Calculated properties

Cu3Si4O12H2 in C2/c by r²SCAN+U+rVV10 -> barrier to sliding 3.58 meV/Å², barrier to sliding, at the harder gap if there are two 3.58 meV/Å²
CrCuP2S6 in P21/c by r²SCAN+rVV10 -> barrier to sliding 2.07 meV/Å²
orthorhombic PdSe2 by r²SCAN+rVV10 -> barrier to sliding 8.49 meV/Å², barrier to sliding, at the harder gap if there are two 8.49 meV/Å²
BaSrAs in R-3m by vdW-DF-cx -> barrier to sliding 0.64 meV/Å², barrier to sliding, at the harder gap if there are two 1.44 meV/Å²
4H(b)-TaSe2 by r²SCAN+D4 -> barrier to sliding 1.73 meV/Å², barrier to sliding, at the harder gap if there are two 1.73 meV/Å²
SnPbSeS in Cm by vdW-DF3-opt2 -> barrier to sliding 2.24 meV/Å²
Si2Se3 in R-3 by optB86b-vdW -> barrier to sliding 1.15 meV/Å²
InBiS in C2/m by optB86b-vdW -> barrier to sliding 2.85 meV/Å², barrier to sliding, at the harder gap if there are two 2.85 meV/Å²
Cu2YBa2Si2 in R-3m by r²SCAN+rVV10 -> barrier to sliding 0.21 meV/Å², barrier to sliding, at the harder gap if there are two 0.21 meV/Å²
WSeS in R3m by vdW-DF3-opt2 -> barrier to sliding 2.28 meV/Å²
6R-TaS2 by r²SCAN+rVV10 -> barrier to sliding 2.25 meV/Å², barrier to sliding, at the harder gap if there are two 2.55 meV/Å²
CdI2-type TiTe2 by r²SCAN+rVV10 -> barrier to sliding 3.48 meV/Å², barrier to sliding, at the harder gap if there are two 3.48 meV/Å²